Calculated properties

Compound & Symmetry & Case & Method & Remark & Result \\
\hline
amorphous indium-gallium oxide (1:2 In:Ga) & - & Ga atom (bonded to 5 O; 3.72 Å from the defect) at an O vacancy (charge 0; the missing O was bonded to 2 In and 2 Ga; nearest metals Ga at 1.5 Å, In at 1.8 Å, In at 2.2 Å, Ga at 2.5 Å and Ga at 3.7 Å) & DFT (r2SCAN) & such values missed their lab check; a learned potential made the glass & quadrupole coupling C_Q of ⁷¹Ga -14.8 MHz; field-gradient asymmetry η 0.63 \\
(CH$_{3}$)$_{3}$CNH$_{2}$ on the Hf/N-terminated (100) surface of HfN & - & - & rev-vdW-DF2 & this method missed its lab check & adsorption energy (negative if bound) -1.27 eV; formation energy (against CH4(g), NH3(g) and H2(g)) 1.33 eV \\
bare monoclinic HfO2(-111) & - & surface O atom (bonded to 2 Hf, and to Ta of the adsorbate; 0.2 Å above the adsorbate-free surface's top heavy atom) beside the adsorbed product of the step Ta(NMe2)5 → Ta(NMe2)4* + NMe2*, coverage 0.76 per nm² & HSE06 ΔSCF on r2SCAN+rVV10 geometries & its lab check passed, but had no case like this; the product may have lower forms & core-level O 1s binding energy (from the vacuum level of the adsorbate-free surface, calibrated to one measured line) 535.47 eV; core-level O 1s binding-energy shift (relative to the substrate's own line) -0.01 eV \\
Cl_O in a-Ga$_{2}$O$_{3}$ & - & site mean & hybrid DFT (HSE06) & a learned potential made the glass; not checked against measurements & reaction energy of filling the O vacancy (negative if favourable) (from ½Cl2, charge 0 when empty and +1 when filled, Fermi level at the conduction band minimum) -0.35 eV \\
amorphous indium-gallium oxide (3:1 In:Ga) & - & H on metal at an O vacancy holding one H (charge -1; with two electrons trapped on metals) & DFT (r2SCAN) & such values missed their lab check, which had only other elements; a learned potential made the glass; most sites may ionize in a larger cell; some sites aren't minima in HSE06; some sites include a lasting rearrangement of the glass; most sites are probably less stable than at charge +1 & size of the quadrupole coupling C_Q of ²H (mean over 18 sites) 0.060 MHz; size of the quadrupole coupling C_Q of ²H (lowest of 18 sites) 0.025 MHz; size of the quadrupole coupling C_Q of ²H (highest of 18 sites) 0.094 MHz; scatter (1σ) of the size of the quadrupole coupling C_Q of ²H (over 18 sites) 0.020 MHz; size of the quadrupole coupling C_Q of ²H (mean over the 5 sites where it's bonded to 2 In) 0.060 MHz; size of the quadrupole coupling C_Q of ²H (mean over the 3 sites where it's bonded to 3 In) 0.028 MHz \\
ordered Hf$_{0.5}$Zr$_{0.5}$O$_{2}$ & Pc, #7 & La–F complex (La$_{\mathrm{Hf}}$–F$_{\mathrm{O}}$), polar orthorhombic phase, Hf and Zr in alternate (001) planes, charge -1, spin 1/2, on the O site with 1 Hf and 2 Zr at a mean 2.11 Å, about C1 symmetry, nucleus: Zr with 7 O at 2.07 to 2.21 Å, 3.31 Å from the atom with the most spin & PBEsol on HSE06 geometries & hardly checked against measurements for such a metal; the orbital term is left out, and may be large; the isotropic part lacks core polarization & axial ⁹¹Zr hyperfine coupling b (A∥ = a + 2b) -4.43 MHz \\
2×1 reconstruction of the clean Ge(001) surface & - & reaction Si2H6(g) → Si2H5* + H* (dissociative adsorption; Si2H5 goes to the Ge atom and H to the B atom) at the two atoms of one dimer (bare Ge and bare B), 2.56 nm² supercell & rev-vdW-DF2//r2SCAN+rVV10 & not checked against measurements; one fragment hasn't reached its own site; other bonds change too & reaction energy (from the separated reactants to the product) -0.64 eV \\
a single S adatom on W(100) & - & - & r2SCAN+rVV10 & this method missed its lab check on barriers; the slab's magnetism may be an artefact & hopping diffusion barrier in the easiest direction 0.771 eV; hopping diffusion barrier in the second easiest direction 0.848 eV \\
a 3-atom Re cluster on monolayer MoSe2 & - & lowest form found, unreacted with the surface & r2SCAN+rVV10 & this method missed its lab check; rests on an intact structure that is metastable against reacting with the surface & binding energy per atom against isolated adatoms (positive if bound) 2.22 eV; energy to detach one atom as an isolated adatom 3.65 eV; energy per atom relative to the bulk metal 4.45 eV; binding energy per atom against free atoms (positive if bound) 3.51 eV \\
RuSi & Pm-3m, #221 & vacancy-mediated Ni diffusion, replacing ruthenium, with a ruthenium-site vacancy as its partner & DFT (r2SCAN) & - & Bader charge of Ni (in the lowest state) -0.33 e; magnetic moment of Ni (in the lowest state) 0 μB; relaxation volume (in the lowest state) -6.9 Å³; shortest Ni-Si distance (in the lowest state) 2.50 Å; shortest Ni-Ru distance (in the lowest state) 2.84 Å \\
amorphous In-Zn oxide (In:Zn = 2:1) & - & O atom (bonded to 2 In and 2 Zn; 2.88 Å from the defect) at an O vacancy holding one H (charge +1; as H on metal; the missing O was bonded to 3 In and 1 Zn; nearest metals In at 2.0 Å, Zn at 2.2 Å, In at 2.2 Å, In at 2.7 Å and Zn at 3.3 Å) & DFT (r2SCAN) & not checked against measurements; a learned potential made the glass; without the cell's charged background, about 0.2 eV higher per unit of positive charge; with the core hole its sign may differ & initial-state O 1s binding-energy shift (relative to its element's mean in the defect-free film) 0.11 eV; initial-state O 1s binding-energy shift (relative to the same atom without the defect) 0.24 eV \\
Al$_{3}$Ir & P6$_{3}$/mmc, #194 & unsupported nanowire of diameter 0.92 nm with its axis along [10-10], made, 32 atoms per unit cell, composition Al$_{24}$Ir$_{8}$ & RPBE on rescaled r2SCAN geometries & this method missed its lab check on elements' work functions; partly reconstructed from the ideal cut & work function 4.18 eV \\
4H-SiC & P63mc & C on Si's site next to Ga on Si's site, 4H polytype, charge -1, Cs symmetry, local vibrational mode: the 2nd highest of 4, mostly of atoms other than the defect's C, in a phonon gap & DFT (r2SCAN) & - & share of the mode's kinetic energy (on a C 1.62 Å from the defect's C) 0.16; share of the mode's kinetic energy (on a C 1.69 Å from the defect's C, the highest in share of 3 such) 0.16; share of the mode's kinetic energy (on a C 1.69 Å from the defect's C, the 2nd highest in share of 3 such) 0.12; share of the mode's kinetic energy (on a nearby C) 0.10; share of the mode's kinetic energy (on a C 1.69 Å from the defect's C, the 3rd highest in share of 3 such) 0.08; share of the mode's kinetic energy (on the defect's C) 0.05 \\
tetragonal SrTiO3 & I4/mcm & F on O's site next to Mg on Ti's site, charge 0, spin 1/2, on the O site with 4 Sr and 2 Ti at a mean 2.49 Å, about C1 symmetry, nucleus: Ti with 6 O at 1.85 to 2.09 Å, 2.02 Å from the atom with the most spin & r2SCAN on HSE06 geometries & this charge is never the stable one; some of the distortion may be the host's own & quadrupole coupling eQVzz/h of ⁴⁷Ti 17.1 MHz; net spin on the atom (in its Voronoi cell) -0.030 electrons \\
the reaction CH3CH2OH* → CH3CHOH* + H* on Rh(111) precovered with 1.9 (EtCp) per nm² & - & 1.57 nm² cell & rev-vdW-DF2 & - & C-H distance in the transition state (breaking bond) 1.53 Å; magnitude of the transition state's imaginary frequency (rigid slab) 850 cm-1; net Bader charge on the adsorbate in the transition state -0.04 e; zero-point correction to the forward barrier -0.18 eV \\
zinc-blende InP & F-43m & In on P's site, charge +2, spin 1, about C3v symmetry, nucleus: In with 4 P at 2.55 to 2.59 Å, 6.3 Å from the atom with the most spin, mean of 3 alike & PBEsol on HSE06 geometries & the ground state is unsure & net spin on the atom (in its Voronoi cell) 0.012 electrons \\
interstitial fluorine just below the Al/Ru-terminated (110) surface of RuAl & - & adsorbate density 5.3 F nm⁻² (4/cell), lowest-energy position of the weakest-bound atom for depths from 2.15 to 4.3 Å, remaining adsorbates on the surface & r2SCAN+rVV10 on rescaled rev-vdW-DF2 geometries & the same calculation in rev-vdW-DF2 missed its lab check on pure metals; the slab may have a lower magnetic state; metastable, as a structure with a displaced host atom lies over 1 eV lower & energy relative to F on the surface 3.93 eV \\
amorphous mixed oxide of indium, gallium and zinc in the atomic proportions 2:3:1 & - & O atom (bonded to 2 In and 2 Zn; 2.91 Å from the defect) at an O vacancy (charge 0; the missing O was bonded to 3 In; nearest metals In at 1.8 Å, In at 2.0 Å, In at 2.5 Å, Zn at 3.4 Å and Ga at 3.5 Å) & DFT (r2SCAN) & not checked against measurements; a learned potential made the glass; with the core hole its sign may differ & initial-state O 1s binding-energy shift (relative to its element's mean in the defect-free film) -0.10 eV; initial-state O 1s binding-energy shift (relative to the same atom without the defect) 0.31 eV \\
W(001)/orthorhombic Hf$_{0.5}$Zr$_{0.5}$O$_{2}$/W(001) stack with 6.0 extra O atoms per nm² & - & Hf atom (bonded to 6 O at 2.02 to 2.71 Å and 1 N at 2.14 Å; bonded to the added N; 3.0 Å into the orthorhombic Hf0.5Zr0.5O2 from the electrode's outer plane that the polarization points away from) at N on O's site (1.3 Å outside the electrode's outer plane that the polarization points away from) in a stack & PBEsol ΔSCF on r2SCAN geometries & atoms' shifts narrowly missed their lab check; one small model of the interface; the stack has a lower, rebuilt form; the frozen core made Hf's shifts 21% too large in test molecules & core-level Hf 4f binding-energy shift (relative to the same atom without the defect) -0.33 eV; initial-state part of the Hf 4f shift (relative to the same atom without the defect) -0.17 eV; final-state (screening) part of the Hf 4f shift (relative to the same atom without the defect) -0.16 eV \\
zinc blende AlN with Zn on 16.7% of the cation sites and Ge on 16.7% of the cation sites & - & stress-free, one quasi-random Al32Zn8Ge8N48 cell & DFT (LDA) & not checked against measurements & lattice constant a 4.380 Å \\
(10-14) surface of CoCl$_{2}$ with one extra CoCl$_{2}$ unit & - & ligand transfer Cl* + Hacac → acac* + HCl, which hands acac to the added Co atom (originally bonded to 4 Cl), 1.49 nm² supercell & RPBE//r2SCAN+rVV10 & r2SCAN+rVV10 missed its lab check on barriers; a higher saddle may lie on the way & activation barrier (from the adsorbed state) 0.81 eV; transition-state energy (relative to the separated reactants) 0.39 eV; reverse barrier (from the adsorbed products) 0.39 eV; overall barrier (largest rise from any state to a later one, desorption included) 0.81 eV \\
the reaction Zr(CH3)Cl3* → ZrCl3* + CH3* on Al-terminated D023-ZrAl3(110) & - & - & rev-vdW-DF2 & this method puts whole depositions too far uphill & reaction energy (each species adsorbed separately) 0.48 eV \\
amorphous SiOₓ (x = 1.5) containing one interstitial Ir atom & - & +3 charge state, Fermi level at the middle of the gap, averaged over supercells using the most stable site in each & PBEsol on r2SCAN geometries & not checked against measurements; the glass is a bond-switching model & solution energy (against bulk Ir) 6.56 eV; solution energy (against a free Ir atom) -1.81 eV \\
h-BN & P63/mmc & Si on B's site next to a vacancy of N, at the measured lattice, charge -1, spin 1/2, about C2 symmetry, nucleus: B with 3 N at 1.43 to 1.47 Å, 3.02 Å from the atom with the most spin, mean of 2 alike & hybrid DFT (HSE06) & - & quadrupole coupling eQVzz/h of ¹¹B 3.59 MHz; field-gradient asymmetry η 0.21; net spin on the atom (in its Voronoi cell) 0.006 electrons; net s spin on the atom (in its PAW sphere) 0.001 electrons; net p spin on the atom (in its PAW sphere) 0.003 electrons \\
amorphous mixed oxide of indium, gallium and zinc in the atomic proportions 1:4:1 & - & O atom (bonded to 1 In, 1 Ga and 1 Zn; 3.86 Å from the defect) at interstitial H (charge -1; as a hydroxyl; nearest metals Ga at 2.5 Å, In at 2.7 Å, In at 2.8 Å, In at 3.2 Å and Ga at 3.2 Å) & DFT (r2SCAN) & such values missed their lab check; a learned potential made the glass; metals trap two of the electrons, and in HSE06 such forms are almost never as stable as charge +1 & quadrupole coupling C_Q of ¹⁷O 5.08 MHz; field-gradient asymmetry η 0.46 \\
gaseous CoCl2(AsH3) & - & name: (arsine)dichlorocobalt & binary-encounter-Bethe (BEB) theory on Hartree-Fock orbitals with an ωB97M-V threshold & not checked against measurements & total electron-impact ionization cross section at 10 eV 0.00789 Å²; total electron-impact ionization cross section at 12 eV 0.235 Å² \\
clean Si$_{0.5}$Ge$_{0.5}$(100)-p(2×2) with buckled dimers & - & N atom (bonded to 2 C and Si) of intact adsorbed SiMe2(NMe2)2, coverage = 0.82/nm2 & HSE06 ΔSCF on r2SCAN+rVV10 geometries & its lab check passed, but had no case like this; one random arrangement of the alloy; at best metastable, as a reacted form is lower & core-level N 1s binding energy (from the vacuum level of the adsorbate-free surface, calibrated to one measured line) 404.52 eV \\
solid Cu2(C6H6F9O3P)4(O2CCF3)2 (C6H6F9O3P has SMILES FC(F)(F)COP(OCC(F)(F)F)OCC(F)(F)F) & - & molecular crystal, P21/c, Z = 2 (primitive cell), ordered model of the disordered structure & r2SCAN+rVV10//rev-vdW-DF2 & the same calculation in rev-vdW-DF2 missed its lab check on differences between like compounds; melting and decomposition are ignored; a very soft mode may overstate the entropy and pressure & log10 of the vapor pressure in Pa (25 °C) -14.6; log10 of the vapor pressure in Pa (150 °C) -3.9; log10 of the vapor pressure in Pa (200 °C) -1.2; log10 of the vapor pressure in Pa (250 °C) 1.0; sublimation temperature at a vapor pressure of 1 Torr 555 K \\
c-Si & - & S–Ga complex (S$_{\mathrm{Si}}$–Ga$_{\mathrm{Si}}$), most stable geometry for each charge state & DFT (r2SCAN) & - & relaxation volume (charge 0) 1.6 Å³; slope of the formation energy with tensile biaxial strain in the (001) plane (charge 0) -13 meV/%; slope of the formation energy with tensile strain under uniaxial stress along [110] (charge 0, minimum over orientations) -18 meV/%; slope of the formation energy with tensile strain under uniaxial stress along [110] (charge 0, maximum over orientations) 6 meV/% \\
GaAlSb2 & P-4m2 & Re on Al's site, an ordered alloy & DD-RSH-CAM & - & highest stable charge 1 e \\
the gas-phase dissociative electron attachment e⁻ + MoF5(hmds) → MoF5 + hmds⁻ & - & hmds: bis(trimethylsilyl)amido & r2SCAN-D4//ωB97X-D3(BJ) & not checked against measurements & thermochemical threshold energy at 0 K 0.22 eV \\
reaction CHCHCHC* → CHCHC* + CH* on Al/Cu-terminated θ-CuAl$_{2}$(101) & - & - & r2SCAN+rVV10//rev-vdW-DF2 & not checked against measurements & reaction energy (each species adsorbed separately) 0.25 eV \\